Calculated properties

We ran DFT (PBEsol) on a (110) slab of Ta₃Ag₂ (space group I4/mmm) (7.1 Å thick) and found that its density of states within about 0.2 eV of the Fermi level is 0.705 states/eV per atom.

We ran hybrid DFT (HSE06) on neutral Br on the Sb site in Ca₃SbBr₃ (space group Pm-3m) (28-atom simulation cell, with respect to the elemental phases) (remark: doubtful: it includes the strain energy of another functional's geometry) and found that its defect formation energy is 1.8 eV.

We ran DFT (LDA) on a (001) slab of Y₅Ir₂ (space group C2/c) (10.6 Å thick) and found that its work function is 2.8 eV.

We ran hybrid DFT (HSE06) on La2Pd4InAl (space group P-3m1) and found that its density of states within about 0.2 eV of the Fermi level is 0.387 states/eV per atom.

When a (11-20) slab of CuInSn (space group R-3m) (4.5 Å thick) is calculated with MS0 (remark: doubtful: it includes the strain energy of another functional's geometry), the surface energy is 0.7 J/m2.

When Zn₂SnS₄ (space group P-42m) is calculated with hybrid DFT (HSE06), the density is 3.975 g/cm³, the mean distance to the nearest neighbour is 2.365 Å, the lattice constant a is 5.452 Å, the lattice constant c is 5.308 Å and the mean distance from S to its 3 nearest neighbours is 2.374 Å.

We ran r²SCAN+SOC on a (001) slab of Au₄Al (space group I4/m) (9.5 Å thick) and found that its work function is 4.5 eV.

When a thin (010)-oriented layer of SrNiF₄ (thickness t ≈ 7 Å (ordered-cell indices)) is calculated with DFT (PBEsol) (remark: not the ground state), the lattice constant a is 3.980 Å, the lattice constant b is 5.569 Å, the mean distance to the nearest neighbour is 2.048 Å and the height between the outermost atoms is 5.715 Å.

We ran r²SCAN+rVV10 on Fe incorporated on the Ni sublattice (site 1 of 2) in T′-La₄Ni₃O₈ (1 in every 6 substituted) (remark: doubtful: the cells may be in different spin or electronic states, so their differences needn't come from the stated change) and found that its substitution energy is -1.3 eV.

We ran DFT (PBEsol) on neutral Rh on the Mg site in MgMnRh₂ (space group P4/mmm) (32-atom simulation cell, with respect to the elemental phases) and found that its defect formation energy is 2.1 eV.

When a sheet of HfPt2S6 (space group R-3) (3 layers) is calculated with r²SCAN+D3(BJ), the mean electron mass is 0.90 m_e.

We ran DFT (r2SCAN) on CsKTeCl₄I₂ (space group I-4m2) and found that its volume is 36 Å³/atom.

When a neutral Ti-site vacancy in TiTaMo₄ (space group Cmmm) (36-atom simulation cell, with respect to the elemental phases) is calculated with DFT (r2SCAN), the defect formation energy is 4.6 eV.

When a thin (11-20)-oriented layer of MgSc₂Au₄In (~12 Å thick ({110} of the parent cubic lattice), outermost In replaced by Sn) is calculated with DFT (PBEsol), the work function is 4.0 eV.

We ran DFT (PBEsol) on a (11-20) slab of PtAgCu₅Al (space group R3m) (6.2 Å thick) and found that its surface energy is 1.5 J/m2.

We ran DFT (PBEsol) on EuHfS₃ (space group Pnma) and found that its density of states within about 0.4 eV of the Fermi level is 1.732 states/eV per atom, its spin polarisation near the Fermi level is 92.93 % and its largest spin moment on one atom is 6.693 μB.